First-principles data

[r2SCAN meta-GGA] TbReB4 (#55): first-neighbor distance r(B–B) = 1.74 Å, minimum Re–B interatomic distance = 2.32 Å, minimum Tb–B interatomic distance = 2.67 Å
[r2SCAN+rVV10] RbTlMgCl6 (#149): minimum Mg–Cl interatomic distance = 2.51 Å, minimum Tl–Cl interatomic distance = 2.60 Å, minimum Rb–Cl interatomic distance = 3.24 Å
[r2SCAN meta-GGA] NaPa2WO8 (#65): minimum W–O interatomic distance = 1.94 Å, minimum Pa–O interatomic distance = 2.15 Å, minimum Na–O interatomic distance = 2.18 Å
[r2SCAN+rVV10] La5RuTe4 (#87): minimum La–Ru interatomic distance = 2.75 Å, minimum La–Te interatomic distance = 3.21 Å
[r2SCAN meta-GGA] Rb3VO3S (P21/m): minimum V–O interatomic distance = 1.69 Å, minimum V–S interatomic distance = 2.24 Å, minimum Rb–O interatomic distance = 2.76 Å
[r2SCAN meta-GGA] Ba2CaPt4In3 (#115): minimum Pt–In interatomic distance = 2.70 Å, minimum Ca–Pt interatomic distance = 2.86 Å, minimum Ba–Pt interatomic distance = 3.50 Å
[r2SCAN meta-GGA] Ag4InGa3 (Imm2): minimum Ag–Ga interatomic distance = 2.60 Å, first-neighbor distance r(Ga–Ga) = 2.67 Å, minimum Ag–In interatomic distance = 2.85 Å
[r2SCAN meta-GGA] TmPt2B (#180): minimum Pt–B interatomic distance = 2.07 Å, minimum Tm–B interatomic distance = 2.95 Å
[r2SCAN meta-GGA] Rb2Cu4Cm4S9 (#12): minimum Cu–S interatomic distance = 2.34 Å, closest curium–sulfur separation = 2.72 Å, minimum Rb–S interatomic distance = 3.24 Å
[r2SCAN meta-GGA] KVNiAs2 (#119): minimum Ni–As interatomic distance = 2.39 Å, minimum V–As interatomic distance = 2.39 Å, minimum K–As interatomic distance = 3.45 Å
[r2SCAN+U] KTlUI6 (#163): minimum U–I interatomic distance = 3.03 Å, minimum Tl–I interatomic distance = 3.48 Å, minimum K–I interatomic distance = 3.56 Å
[r2SCAN meta-GGA] La3Ni3Ru (#12): first-neighbor distance r(Ni–Ni) = 2.33 Å, minimum Ni–Ru interatomic distance = 2.41 Å, minimum La–Ni interatomic distance = 2.92 Å, minimum La–Ru interatomic distance = 2.99 Å
[r2SCAN meta-GGA] Sr2RhPt3Ge4 (#115): minimum Pt–Ge interatomic distance = 2.53 Å, minimum Rh–Ge interatomic distance = 2.53 Å, minimum Sr–Pt interatomic distance = 3.30 Å
[r2SCAN meta-GGA] HfWMn4 (#216): first-neighbor distance r(Mn–Mn) = 2.49 Å, minimum Hf–Mn interatomic distance = 2.93 Å, minimum W–Mn interatomic distance = 2.93 Å
[r2SCAN+U] FePtO4 (#109): minimum Fe–O interatomic distance = 1.95 Å, minimum Pt–O interatomic distance = 1.96 Å
[r2SCAN meta-GGA] Pt4In (#87): first-neighbor distance r(Pt–Pt) = 2.77 Å, minimum Pt–In interatomic distance = 2.82 Å
[r2SCAN meta-GGA] MgPt4Ge2 (#136): minimum Pt–Ge interatomic distance = 2.44 Å, minimum Mg–Ge interatomic distance = 2.90 Å
[r2SCAN meta-GGA] Ca2LaPt9 (#166): first-neighbor distance r(Pt–Pt) = 2.68 Å, minimum Ca–Pt interatomic distance = 3.10 Å, minimum La–Pt interatomic distance = 3.12 Å
[r2SCAN+rVV10] C6H5IO (#19): minimum H–O interatomic distance = 0.99 Å, minimum C–H interatomic distance = 1.08 Å, minimum C–O interatomic distance = 1.37 Å, first-neighbor distance r(C–C) = 1.39 Å, minimum C–I interatomic distance = 2.10 Å
[r2SCAN+rVV10] MgSnGeBr6 (#102): minimum Mg–Br interatomic distance = 2.68 Å, minimum Ge–Br interatomic distance = 2.74 Å, minimum Sn–Br interatomic distance = 2.93 Å
[r2SCAN meta-GGA] TaMnSi (#189): minimum Mn–Si interatomic distance = 2.38 Å, minimum Ta–Si interatomic distance = 2.62 Å
[r2SCAN+rVV10] TlZrS2Cl (#11): minimum Zr–Cl interatomic distance = 2.46 Å, minimum Zr–S interatomic distance = 2.52 Å, minimum Tl–Cl interatomic distance = 3.19 Å
[r2SCAN meta-GGA] Ti2V2Ga3 (#65): first-neighbor distance r(V–V) = 2.47 Å, minimum Ti–V interatomic distance = 2.61 Å, first-neighbor distance r(Ga–Ga) = 2.66 Å
[r2SCAN+rVV10] NH4CaBr3 (Pnma): minimum N–H interatomic distance = 1.02 Å, minimum H–Br interatomic distance = 2.43 Å, minimum Ca–Br interatomic distance = 2.82 Å
[r2SCAN meta-GGA] K3CeNp2O9 (Cm): minimum Np–O interatomic distance = 2.00 Å, minimum Ce–O interatomic distance = 2.16 Å, minimum K–O interatomic distance = 2.96 Å
[r2SCAN meta-GGA] Hf2CrRh (#123): minimum Hf–Cr interatomic distance = 2.79 Å, minimum Hf–Rh interatomic distance = 2.81 Å
[r2SCAN meta-GGA] Ba8PdSn2 (#12): minimum Ba–Pd interatomic distance = 3.42 Å, minimum Ba–Sn interatomic distance = 3.54 Å
[r2SCAN+rVV10] Ba2AlBiSb (Pmmn): minimum Al–Sb interatomic distance = 2.62 Å, minimum Al–Bi interatomic distance = 2.81 Å, minimum Ba–Sb interatomic distance = 3.56 Å
[r2SCAN+rVV10] RbAg2SbS4 (I-42m): minimum Sb–S interatomic distance = 2.35 Å, minimum Ag–S interatomic distance = 2.61 Å, minimum Rb–S interatomic distance = 3.25 Å
[r2SCAN meta-GGA] Ta2NbMo (P4/mmm): minimum Ta–Mo interatomic distance = 2.78 Å, minimum Ta–Nb interatomic distance = 2.86 Å
[r2SCAN meta-GGA] Sc4AlN2S (#187): minimum Sc–N interatomic distance = 2.24 Å, minimum Sc–S interatomic distance = 2.60 Å, minimum Sc–Al interatomic distance = 3.02 Å
[r2SCAN+rVV10] Tl3PrTm2Se6 (#12): minimum Tm–Se interatomic distance = 2.83 Å, minimum Pr–Se interatomic distance = 2.96 Å, minimum Tl–Se interatomic distance = 3.23 Å